{"compound": "MnAu6Ag2", "space_group": "C2/m", "system": "+2.4% isotropic strain within the (100) plane", "method": "r²SCAN+rVV10", "magnetic moment [μB per atom]": 0.50}
{"compound": "Pt5FeZn4", "space_group": "P4/mmm", "method": "DFT-PBEsol", "magnetic moment [μB per atom]": 0.35}
{"compound": "Mo3Co4Sn2", "space_group": "P-3m1", "system": "+1.12% shear strain between [1-100] and [0001]", "method": "DFT-HSE06", "magnetic moment [μB per atom]": 0.85}
{"compound": "ScFeMo4", "space_group": "C2/m", "method": "DFT-r2SCAN", "magnetic moment [μB per atom]": 0.33}
{"compound": "Heusler Co2FeSi", "experiment": "saturation moment per atom = 1.5 μB (L2_1, 5 K, bulk, prepared at 1000 C)", "method": "HSEsol", "magnetic moment [μB per atom]": 1.50}
{"compound": "barium chromate(V) (Ba3Cr2O8)", "space_group": "R-3m", "system": "(10-10) in-plane biaxial strain of +2.25%, no out-of-plane cell relaxation", "method": "DFT-r2SCAN", "magnetic moment [μB per atom]": 0.15}
{"compound": "W2VSnS8", "space_group": "P3m1", "method": "r²SCAN+rVV10", "magnetic moment [μB per atom]": 0.09}
{"compound": "Eu2Zn2GeSn", "space_group": "P-6m2", "method": "DFT-r2SCAN", "remark": "doubtful: it relaxed to a cell whose proportions differ from the given one's by over 8%", "magnetic moment [μB per atom]": 2.34}
{"compound": "RbCrSnSe4", "space_group": "P1", "system": "P1 configuration, 56% heteroatomic pairs", "method": "PBE0", "magnetic moment [μB per atom]": 0.43}
{"compound": "Mn2Co3Si", "space_group": "P63/mmc", "method": "HSE12s", "magnetic moment [μB per atom]": 2.42}
{"compound": "Mn4Co5", "space_group": "I4/mmm", "system": "+3.6% [100] uniaxial strain", "method": "r²SCAN+rVV10", "magnetic moment [μB per atom]": 2.53}
{"compound": "C16Co2F24Se8", "space_group": "P-1", "method": "DFT (LDA)", "magnetic moment [μB per atom]": 0.00}
{"compound": "HfVSe3Te", "space_group": "P3m1", "system": "same cell size and shape as HfTaSe3Te", "method": "r²SCAN+rVV10", "magnetic moment [μB per atom]": 0.20}
{"compound": "CeIr3B", "space_group": "Pm-3m", "system": "-2.4% biaxial strain in the (001) plane", "method": "DFT (LDA)", "magnetic moment [μB per atom]": 0.00}
{"compound": "AgMnAuAsTe4", "space_group": "I-4", "method": "DFT-r2SCAN", "magnetic moment [μB per atom]": 0.50}
{"compound": "Nb4Mo3Co2", "space_group": "P-3m1", "method": "DFT-r2SCAN", "magnetic moment [μB per atom]": 0.38}